| compound | space group | theory | remark | formation energy per atom [eV/atom] |
|---|---|---|---|---|
| orthorhombic ordered TaSi0.5Ge0.5 | Pmmm | DFT-PBE | - | -0.14 |
| monoclinic LaY3O6 (lanthanum yttrium oxide) | Pm | DFT (r2SCAN) | doubtful: it includes the strain energy of another functional's geometry | -3.78 |